## trigonal Si15Sn (#156), neutral Si-site vacancy (site 9 of 15), supercell of 64 atoms
HSE03 results
electronic DOS in a window of about ±0.4 eV centered on the Fermi energy: 0.074 states/eV per atom